LAK on r2SCAN geometries gives AlAs (F-43m) with Te replacing 1.56% of the As atoms (3.4×10²⁰ cm⁻³) (periodic charge-neutral doping, pristine r2SCAN lattice constants, SOC not included) (remark: not checked against measurements) a scattering potential of the dopant for conduction electrons (product of cell volume and r.m.s. matrix element, wave vector change 1.11 Å⁻¹, 0.00 eV from the band edge) of 84 eV Å³. HSE06 on r2SCAN geometries gives diamond (Fd-3m structure) in which silicon substitutes for 0.781% of the carbon atoms (1.4×10²¹ impurities per cubic centimeter) (periodic charge-neutral doping, pristine r2SCAN lattice constants, SOC not included) (remark: not checked against measurements) a scattering potential of the dopant for conduction electrons (product of cell volume and r.m.s. matrix element, wave vector change 0.88 Å⁻¹, 0.00 eV from the band edge) of 28 eV Å³.